DFT (PBE) predicts that trigonal La2SI2 (P-3m1) has a formation enthalpy of -1.79 eV per atom. r2SCAN meta-GGA gives tetragonal Co5Mn2As (P4/mmm) a largest atomic magnetic moment of 3.47 μ_B, a saturation magnetic polarisation J_s of 1.90 T, an abs((N_↑ − N_↓)/(N_↑ + N_↓)) at E_F of 2 % and an energy of the lowest non-ferromagnetic order relative to the ferromagnetic state of 159 meV per magnetic atom. r2SCAN meta-GGA gives tetragonal CoCrKP2 (I-4m2) a largest atomic magnetic moment of 2.15 μ_B, a saturation magnetic polarisation J_s of 0.00 T, an abs((N_↑ − N_↓)/(N_↑ + N_↓)) at E_F of 0.0 % and an energy of the lowest non-ferromagnetic order relative to the ferromagnetic state of -8 meV per magnetic atom. r²SCAN+rVV10 predicts that cubic NbCsI6 (F-43m) has a cell volume per atom of 46.0 Å3/atom.